Simulation summary

Crystal; Space group; System; Method; Remark; Result
a-InZnO (In:Zn = 5:1); -; "O atom (bonded to 3 In; 3.42 Å from the defect) at an O vacancy (charge +2; the missing O was bonded to 4 In; nearest metals In at 2.3 Å, In at 2.7 Å, In at 2.7 Å, In at 2.9 Å and In at 3.5 Å)"; LAK on r2SCAN geometries; "such values missed their lab check; a learned potential made the glass; includes a lasting rearrangement of the glass"; ¹⁷O quadrupole coupling C_Q (eQV_zz/h) 4.67 MHz
aqueous-phase scission of the silicon–germanium bond in Si(GeH3)(OH)F-GeH3 (a molecular model for SiGe) by the OH⁻ ion; -; 3 additional explicit H₂O, etchant at 1 mol L⁻¹, associative reaction path; ωB97M-V/C-PCM//B3LYP-D4; this method missed its lab check; Gibbs free energy of the product complex relative to the separated reactants at 25 °C -125.9 kJ/mol
dissociation of adsorbed CH2C(CH)CH2 into adsorbed CH2CCH and CH2 on the Al-terminated Ni2Al3(10-11) surface; -; -; RPBE//rev-vdW-DF2; not checked against measurements; ΔE_rxn (species adsorbed separately) -0.10 eV
cubic tantalum(IV) carbide; Fm-3m; vacancy-mediated In diffusion, substitutional on the C site, paired with V_C; RPBE on r2SCAN geometries; not checked against measurements; vacancy–solute binding energy, positive for attraction 0.17 eV
gas-phase protolysis Ni(CH2CHCH2)Cp + CH3C(O)OH → Ni(CH3C(O)O)Cp + CH3CHCH2; -; -; PBE0-D3(BJ)//ωB97X-D3(BJ); the same calculation in ωB97M-V missed its lab check on activation energies; activation enthalpy ΔH‡ at 298 K for the triplet pathway from isolated reactants 21.9 kJ/mol
Si(111), with one OH on each top Si atom; -; reaction O-H* + SiH3(NiPr2) → O-SiH3* + HNiPr2 (first ligand exchange), simulation cell of area 1.15 nm²; RPBE//r2SCAN+rVV10; r2SCAN+rVV10 missed its lab check on barriers; "ΔE‡ relative to the adsorbed reactants 0.60 eV; transition-state energy relative to the separated reactants 1.06 eV; reverse barrier from the adsorbed products 1.33 eV; overall activation energy (maximum energy increase from any state to any later state, including desorption) 1.06 eV"
a shorted capacitor of wurtzite Al0.67Sc0.33N (0001) between Pt(111) electrodes; -; 8 cation planes thick, ordered alloy with zigzag chains of the rarer cation, fcc Pt strained to fit the film, abrupt single-domain model, with Al in place of the metal of the electrode's first plane at its top interface; r2SCAN+rVV10; "not checked against measurements; an electrode reconstructed"; "difference in average electron barrier height of the two interfaces (polarization up minus down) -0.60 eV; energy of the up-polarized state relative to the down-polarized state 4.05 J/m²; first-order offset voltage applied to the top electrode to make Pup and P_down equally stable -1.93 V"
ScAl7N8; Cm; Ca on Sc's site, an ordered alloy, in the growth that favours it most, with chemical potentials relative to the elements of -1.15 eV for Ca and -3.33 eV for Sc; r2SCAN with HSE06 band edges + a polaron self-interaction correction; "the host itself is unstable; the chemical potentials are unsure; not checked against measurements"; defect formation energy at the valence band maximum (q = 0) 2.17 eV
amorphous In-Ga oxide (In:Ga = 1:2); -; "Ga atom (bonded to 4 O; 2.51 Å from the defect) at an O vacancy (charge +2; the missing O was bonded to 3 Ga; nearest metals Ga at 2.1 Å, Ga at 2.4 Å, Ga at 2.5 Å, In at 3.2 Å and Ga at 3.3 Å)"; LAK on r2SCAN geometries; "such values missed their lab check; a learned potential made the glass; the sign means little, as η is near 1"; quadrupole interaction constant C_Q of the ⁷¹Ga nucleus 8.1 MHz
aqueous species WOCl(OH)4²⁻; -; octahedral, S = 1/2; ωB97M-V/SMD//B3LYP-D4 with no outer waters; -; "HOMO energy -7.011 eV; energy of the lowest unoccupied molecular orbital (which may be diffuse) 0.869 eV; Gibbs energy of solvation in a continuum solvent -863.6 kJ/mol; dipole moment in the center-of-mass frame 2.95 D"
free-standing Hf0.5Zr0.5O2 slab (parent phase: monoclinic P21/c, orientation: (-111), cation layers: 6); -; Hf and Zr in alternate planes, with 2 H2O taken up on each face, doped with 1 Sr for Hf and 1 O vacancy per 44 Å² cell, dopants in the middle layers; r2SCAN+rVV10; "not checked against measurements; sensitive to the arrangement of H"; "mean change on doping in the bond vectors of cation layer 1, counted from the face with the higher vacuum level before doping 0.08 Å; mean change on doping in the bond vectors of cation layer 2, counted from the face with the higher vacuum level before doping 0.16 Å; mean change on doping in the bond vectors of cation layer 3, counted from the face with the higher vacuum level before doping 0.55 Å; mean change on doping in the bond vectors of cation layer 4, counted from the face with the higher vacuum level before doping 0.12 Å; mean change on doping in the bond vectors of cation layer 5, counted from the face with the higher vacuum level before doping 0.02 Å; mean change on doping in the bond vectors of cation layer 6, counted from the face with the higher vacuum level before doping 0.01 Å"
a-InGaO (In:Ga = 1:5); -; "15 O atoms (those within 4 Å of the defect) at an O vacancy (charge +2; the missing O was bonded to 3 Ga; nearest metals Ga at 1.9 Å, Ga at 2.2 Å, Ga at 2.8 Å, Ga at 3.0 Å and Ga at 3.3 Å)"; r2SCAN meta-GGA; "not checked against measurements; a learned potential made the glass; includes a lasting rearrangement of the glass; without the cell's charged background, about 0.2 eV higher per unit of positive charge"; average defect-induced change in the initial-state O 1s binding energy of the same atoms -0.23 eV
bare β-Si3N4(10-10); -; "surface N atom (bonded to 2 Si, and to W of the adsorbate; level with the adsorbate-free surface's top heavy atom; one of 2 alike) beside reacted WF6 (split into F4W (on N) and 2 × F (on Si)), coverage 0.76 per nm²"; r2SCAN on r2SCAN+rVV10 geometries; other products may be lower; Q_Bader of N (ground state) -1.98 e
sinoite (disilicon dinitride oxide); -; Al_Si-Va_O associate, ground-state configuration in each charge state; DD-r2SCAN; not checked against measurements; "lowest of the three principal elastic dipole components, charge +1, Fermi level pinned to the VBM (positive = lattice dilation) -1.1 eV; intermediate principal value of the elastic dipole tensor (positive = expansive) for charge state +1, Fermi level at the VBM 9.8 eV; maximum principal elastic dipole, charge +1, EF − E_VBM = 0 (positive for expansion) 12.0 eV"
3C-SiC (space group F-43m) with 1.56% of the Si atoms replaced by Be (7.6×10²⁰ cm⁻³); -; non-SOC calculation, ordered array of charge-neutral dopants, undoped r2SCAN cell parameters, dopant point group 3m; TASK on r2SCAN geometries; "not checked against measurements; another form is close in energy, and other methods may prefer it; its carriers are neither clearly free nor bound; the valence band edge is ill-defined"; "theoretical band center of the lowest spin-minority impurity band in the band gap, measured from the valence band maximum 0.06 eV; theoretical onset of the lowest minority-spin impurity band in the gap relative to E_VBM -0.05 eV; theoretical lowest spin-minority gap impurity band, upper edge above the VBM 0.17 eV; filling of the lowest minority-spin impurity-derived band between the VBM and CBM 49 %; share on Be of the lowest minority-spin impurity band in the gap 5 %; weight of the lowest minority-spin in-gap impurity band on the atoms neighboring Be 22 %"
SiO2/Si(110); -; Si dangling bond (backed by three Si, a centre of the Pb family) near the interface, 0.9 Å into the Si from interface 1, total charge 0, reaction: Si• + NH3 → Si-NH2 + H; LC-ωPBE + transition-state theory with a kT/h prefactor; "one path at one site in one model; the bonds that change differ from those named; the released atom ends up bonded, not free; the products have a lower arrangement; not checked against measurements"; "log10(k_rev/s⁻¹) with zero-point energy correction at 125 °C 7.7; log10(k_rev/s⁻¹) with zero-point energy correction at 400 °C 10.0"